Computed values

Calculations on rhombohedral CoV3Hf2 in R-3m, rhombohedral (-1% uniaxial strain along [11-20]) with GGA-PBEsol (remark: without LO-TO splitting) yield a highest zone-center phonon of 332 cm⁻¹.